Simulation summary

With PBEsol, we obtain for a bismuth dopant on a tellurium site (Bi_Te) (next to 2 Cd, 1 Mg and 1 Zn) in MgCd2ZnTe4 in Amm2 (1 in 16) an energy of substitution of 2.04 eV.
Calculations on a vanadium dopant on a titanium site (next to 4 C and 2 N) in Ti2CN in P4/mmm (1 in 16) with PET-MAD-S 1.6 (machine-learned potential) yield an energy of substitution of 1.21 eV.
Calculations on a hafnium dopant on a tantalum site (Hf_Ta) in TaNbCo4 in F-43m (1 in 4) with SCAN (remark: doubtful: it includes the strain energy of another functional's geometry) yield an energy of substitution of -0.50 eV.
Calculations on Ge substituting for B in Na3BN2 in P21/c (1 in 4) with PBE+D3(BJ) (remark: doubtful: it includes the strain energy of another functional's geometry) yield an energy of substitution of 3.94 eV.
With PBEsol, we obtain for a vanadium dopant on a zirconium site (site 1 of 2) in HfNbZr2Ti2N6 in Pm (1 in 4) an energy of substitution of 1.69 eV.
With PET-OMat-S (machine-learned potential), we obtain for Ag substituting for Tl in TlIn in R-3m (1 in 16) an energy of substitution of 0.22 eV.
With PBEsol, we obtain for a nitrogen dopant on an oxygen site (N_O) (site 1 of 9) in La5YO9 in Cm (1 in 18) an energy of substitution of 5.58 eV.
Calculations on an arsenic dopant on a silicon site (As_Si) (site 6 of 7) in Ge3Si7 in Cm (1 in 21) with MS2 (remark: doubtful: it includes the strain energy of another functional's geometry) yield an energy of substitution of 0.69 eV.